DFT results

Crystal	Space group	System	Functional	Work function Φ [eV]
Sr2ScCrAsO3	P4/nmm	(001) surface	r2SCAN	2.81